DFT results

Calculations on gaseous SnBrI2 (name: bromodiiodotin) with ωB97X-D3(BJ) yield a Sn partial atomic charge (Hirshfeld) of 0.33 e, a Br partial atomic charge (Hirshfeld) of -0.16 e, a Hirshfeld atomic charge of each I of -0.09 e, a Hirshfeld spin density on Sn of 0.49, a Hirshfeld spin density on Br of 0.13 and an integrated spin density on each I atom (Hirshfeld partitioning) of 0.19.
With ωB97M-V/C-PCM//B3LYP-D4 with no outer waters, we obtain for the aqueous equilibrium [Zn(NH3)5]²⁺ + NH3 ⇌ [Zn(NH3)6]²⁺ (remark: the same calculation in ωB97M-V/SMD missed its lab check) a log K for binding at 25 °C of -1.2.
Calculations on the bond scission of adsorbed CH₂CH(CH₂)O that gives CH₂CH(CH)O* and H* on iridium (211) with harmonic transition-state theory on r2SCAN+rVV10//rev-vdW-DF2 (remark: the same calculation in rev-vdW-DF2 missed its lab check on barriers) yield a log10 k_fwd (s⁻¹) at 200 °C of 7.4, a log10 k_fwd (s⁻¹) at 300 °C of 8.3, a log10 k_fwd (s⁻¹) at 400 °C of 9.0 and a 300 °C reverse rate constant per site at unit coverages, log10(k/s⁻¹) of 1.8.
With RPBE + defect scattering theory, we obtain for Re₂Al (space group I4/mmm) (remark: not checked against measurements) a ρ0 per at.% excess Re (dilute limit, Re_Al antisites) of 21.9 uOhm cm and a ρ0 per at.% excess Al (dilute limit, Al_Re antisites) of 36.0 uOhm cm.
With RPBE//rev-vdW-DF2, we obtain for W(CH₃)(a) → W(CH₂)(a) + H(a) on the Si-terminated (112) face of the tetragonal polymorph of WSi₂ (remark: this method puts whole depositions too far uphill) a ΔE_rxn (species adsorbed separately) of 0.12 eV.
With LAK ΔSCF on r2SCAN geometries, we obtain for an O atom (of a hydroxyl; neighbours Ga at 1.89 Å (which has 5 O), Ga at 1.94 Å (3 O); H at 0.970 Å; 0.97 Å from the defect) at interstitial H (charge -1; as a hydroxyl; nearest metals Ga at 2.4 Å, Ga at 2.4 Å, Zn at 2.9 Å, Ga at 2.9 Å and Ga at 3.3 Å) in amorphous gallium zinc oxide with an atomic Ga:Zn ratio of 5:1 (remark: a learned potential made the glass; metals trap two of the electrons, and in HSE06 such forms are almost never as stable as charge +1; without the cell's charged background, about 0.2 eV higher per unit of positive charge) a XPS chemical shift ΔEb of the O 1s level relative to its mean in the defect-free film of 1.78 eV.
With HSE06 on r2SCAN geometries, we obtain for an In atom (bonded to 6 O; 3.50 Å from the defect) (the higher in coupling of 2 such) at an O vacancy holding two H (charge +2; as one H on metal and a hydroxyl; the missing O was bonded to 1 In and 2 Ga; nearest metals Ga at 1.7 Å, Ga at 2.2 Å, In at 2.4 Å, In at 3.2 Å and Ga at 3.4 Å) in amorphous indium gallium oxide with an atomic In:Ga ratio of 3:1 (remark: such values missed their lab check, which had only other elements; a learned potential made the glass; includes a lasting rearrangement of the glass) a quadrupole coupling constant C_Q of ¹¹⁵In of 254 MHz.
Calculations on the reaction Si-O + HF → Si-F + H-O of one molecule with one Si-O bond in vitreous Al₂SiO₅ (at one 1.72 Å bond picked for a low transition state, with the attacked Si bonded to 5 O, and the leaving O to 1 Si and 2 Al at angles of 98° and 132° to the bond, in the product) with r2SCAN+rVV10 (remark: a learned potential made the glass; the molecule splits at another bond first) yield a Si–O distance (attacked atom to leaving atom) of 2.60 Å, a Si–F distance (attacked atom to the molecule's F) of 1.64 Å, a distance between the attacking molecule's fluorine and the transferring hydrogen of 2.02 Å and a distance of the transferred hydrogen atom from the leaving oxygen atom of 1.00 Å.
With LAK on r2SCAN geometries, we obtain for an O atom (bonded to 2 Ga and 1 Zn; 2.95 Å from the defect) at an O vacancy holding one H (charge +1; as H on metal; the missing O was bonded to 2 Ga and 1 Zn; nearest metals Zn at 2.0 Å, Ga at 2.5 Å, Ga at 3.3 Å, In at 3.6 Å and In at 3.7 Å) in amorphous InGaZnO4 of low density (4.75 g/cm³) (remark: such values missed their lab check; a learned potential made the glass; includes a lasting rearrangement of the glass) a ¹⁷O quadrupole coupling constant (C_Q) of 4.28 MHz.
Calculations on solid Ir(C7H5O2)(CO)2 (C7H5O2 has SMILES O=c1cccccc1[O-]) (molecular crystal, space group P21/c, 4 formula units per primitive cell, hypothetical packing copied from the Rh analogue) with rev-vdW-DF2 (remark: this method missed its lab check on differences between like compounds; this functional's sublimation energies depend on the pseudopotentials) yield a static energy of sublimation ΔE_sub, phonons and molecular vibrations excluded of 114.8 kJ mol⁻¹, an enthalpy of sublimation at 298 K, estimated as the static sublimation energy minus 2RT of 109.8 kJ mol⁻¹, an energy required to separate the crystal into isolated molecules frozen at their crystal geometry of 116.8 kJ mol⁻¹ and a ΔE_relax (isolated molecule, crystal geometry → optimized geometry) of -2.0 kJ mol⁻¹.
Calculations on substitutional Hf at the Ti site 1.3 Å below the Al-terminated Al₃Ti(110) surface with r2SCAN+rVV10 on rescaled rev-vdW-DF2 geometries (remark: the same calculation in rev-vdW-DF2 missed its lab check on pure metals; reference state: run without spin, though it may be magnetic) yield an E_segr from a like site at 4.0 Å depth to this site (negative if exothermic) of -0.02 eV.
Calculations on a freestanding HfO₂ membrane with (100) faces and 4 cation layers, derived from the polar oIII polymorph (Pca2_1) (polar axis c, in-plane lattice relaxed, with areas as cut, bare) with LDA on r2SCAN+rVV10 geometries (remark: not checked against measurements) yield a bulk energy difference ΔE, parent phase minus monoclinic (P21/c) phase of 48.6 meV per cation.
With LAK on r2SCAN geometries, we obtain for an In atom (bonded to 5 O; to 6 O without the defect; 2.46 Å from the defect) at an O vacancy holding two H (charge +2; as one H on metal and a hydroxyl; the missing O was bonded to 1 In, 1 Ga and 2 Zn; nearest metals Ga at 1.8 Å, Zn at 2.1 Å, In at 2.5 Å, Zn at 2.9 Å and Zn at 3.5 Å) in amorphous In-Ga-Zn oxide (In:Ga:Zn = 4:2:3) (remark: such values missed their lab check, which had only other elements; a learned potential made the glass) a quadrupole coupling constant C_Q of ¹¹⁵In of 269 MHz.
Calculations on the aqueous equilibrium [Zr(OH)(H2O)6]³⁺ + H2O ⇌ [Zr(OH)2(H2O)6]²⁺ + H⁺ with PBE0-D3(BJ)/SMD//B3LYP-D4 with no outer waters and a literature proton hydration energy (remark: the same calculation in ωB97M-V/SMD missed its lab check; the method's mean absolute error on like measurements is 4.1 log units) yield an ionisation constant pKa at 25 °C of -1.7.
With transition-state theory on rev-vdW-DF2//r2SCAN+rVV10, we obtain for the reaction [C6H17N2Si]* + Ru(PhEt)(Et-chd) → [C6H17N2Si]Ru(PhEt)* + Et-chd (Ru(PhEt)(Et-chd) = (1-ethyl-1,4-cyclohexadiene)(ethylbenzene)ruthenium) at a full inhibitor layer of bis(dimethylamino)dimethylsilane (bound by SiMe2(NMe2)2 → SiC6H17N2* + ½ H2; 1.9 per nm²) on clean ruthenium (0001) surface (1.57 nm² cell, gas at 10 Pa) (remark: not checked against measurements; the separated products may be too high; with estimated vibrations) a −kB d ln k_des/d(1/T) of the gaseous product at 250 °C of 0.74 eV and a base-10 logarithm of the product desorption rate constant in s⁻¹ at 250 °C of 6.3.
With RPBE//rev-vdW-DF2, we obtain for NH* dissociation to H* and N* on the Si/Ti-terminated Ti₅Si₃(0001) surface (remark: its magnetic state may differ from rev-vdW-DF2's; the program warned about an electronic state) an Ea from the adsorbed reactant of 1.04 eV.
Calculations on the gas-phase dissociative electron attachment e⁻ + AsCl2(NHMe) → AsCl2 + NHMe⁻ with CCSD(T)//ωB97X-D3(BJ) (remark: not checked against measurements) yield a thermochemical threshold Eth(0 K) of 2.40 eV.
With HSE06, we obtain for the point defect C_P in indium phosphide (InP) (with the pure elements as reservoirs) (remark: not checked against measurements) a formation energy (EF = Eg/2) of 3.31 eV, a favoured charge state with the Fermi energy at the middle of the band gap of -1 e and a formation energy at the VBM for charge state -1 of 4.02 eV.
Calculations on the reaction SiCl3CH3* → CH3* + SiCl3* on Ni(111) with RPBE//rev-vdW-DF2 (remark: not checked against measurements) yield a ΔE_rxn (species adsorbed separately) of 0.15 eV.
With r2SCAN+rVV10, we obtain for the reaction MoCl5 → MoCl4* + Cl* (dissociative adsorption) on bare Co(0001) (0.84 nm² cell) (remark: this method missed its lab check on barriers; a higher saddle may lie on the way; a lower path may exist; the saddle covers only a later part of the step; the saddle may be that of another motion) an activation barrier relative to the start of the reaction pathway of 0.06 eV, a saddle-point energy relative to the separated reactants of -4.69 eV, a reverse reaction barrier of 0.29 eV and an overall barrier height, largest energy difference between any state and a later, higher one of 0.06 eV.
Calculations on the Si + Mn system (two neutral atoms in free space) (lowest electronic state found, the interaction energy over the bare nuclei's repulsion) with scalar-relativistic r2SCAN (remark: not checked against measurements) yield a V(r)/[Z₁Z₂e²/(4πε₀r)] at a separation of 0.45 Å of 0.0872, a V(r)/[Z₁Z₂e²/(4πε₀r)] at a separation of 0.5 Å of 0.0718, a V(r)/[Z₁Z₂e²/(4πε₀r)] at a separation of 0.6 Å of 0.0506, a V(r)/[Z₁Z₂e²/(4πε₀r)] at a separation of 0.7 Å of 0.0368, a V(r)/[Z₁Z₂e²/(4πε₀r)] at a separation of 0.8 Å of 0.0259 and a V(r)/[Z₁Z₂e²/(4πε₀r)] at a separation of 0.9 Å of 0.0176.
Calculations on the gas-phase dissociative electron attachment e⁻ + Mg(SMe)2 → Mg(SMe)⁻ + SMe with r2SCAN-D4//ωB97X-D3(BJ) (remark: not checked against measurements) yield a thermochemical threshold Eth(0 K) of 1.81 eV.
With ωB97X-D3(BJ), we obtain for gaseous NbF2Cl3 (name: trichlorodifluoroniobium) a distance from central Nb to ligand F of 1.864 Å, a distance from central Nb to ligand Cl of 2.256 Å, a Cl-Nb-Cl bond angle of 120 °, a chlorine–niobium–fluorine angle of 90 ° and a F-Nb-F bond angle of 180 °.
Calculations on isopropoxodimethylaluminium adsorbed on a full inhibitor layer of (dimethylamino)trimethylsilane (bound by SiMe3(NMe2) + H* → SiC3H9* + C2H7N; 2.8 per nm²) on amorphous SiO2 with 4.1 OH per nm² (1.45 nm² cell, gas at 10 Pa) with transition-state theory on HSE06-D3(BJ)//r2SCAN+rVV10 (remark: not checked against measurements; one patch of a glass that a learned potential made; the slab has a lower form; with estimated vibrations) yield a log10 of the equilibrium site occupancy (fraction of sites) by the intact molecule at 250 °C, neglecting reactions of -7.6.